Computed values

Crystal, System, Method, Remark, "ΔE_HOMO relative to the polar Pca2_1 phase, aligned at the anions [eV]", "Conduction band edge relative to that of the polar Pca21 phase, with levels aligned at the anions [eV]"
t-Hf0.5Zr0.5O2 (space group P42/nmc) with 1.56% of the anion sites occupied by S, "cell and ions relaxed to zero stress, single Hf16Zr16O63S SQS cell", HSE06 on r²SCAN+rVV10 geometries, not checked against measurements, -0.23, 0.13
tetragonal Hf0.5Zr0.5O2 (P42/nmc) whose cation sites are 3.12% Al and 3.12% Sc and whose O sites are 1.56% vacant for charge compensation, "cell and ions relaxed to zero stress, single Hf15Zr15AlScO63 SQS cell", HSE06 on r²SCAN+rVV10 geometries, not checked against measurements, -0.08, 0.33
antipolar orthorhombic (Pbca) HfO2 with Al on 9.38% of the cation sites and V on 9.38% of the cation sites, "stress-free, one quasi-random Hf26Al3V3O64 cell", HSE06 on r²SCAN+rVV10 geometries, not checked against measurements, 0.13, 0.08
"scandium and tungsten co-doped ZrO2, monoclinic P21/c polymorph, 6.25% and 3.12% of cation sites respectively", "cell and ions relaxed to zero stress, single Zr29Sc2WO64 SQS cell", HSE06 on r²SCAN+rVV10 geometries, not checked against measurements, 0.00, -0.11
tetragonal (P42/nmc) Hf0.5Zr0.5O2 with Se on 3.12% of the anion sites, "stress-free, one quasi-random Hf16Zr16O62Se2 cell", HSE06 on r²SCAN+rVV10 geometries, "not checked against measurements; the tetragonal cell is distorted, and is tetragonal only on average", -0.43, 0.01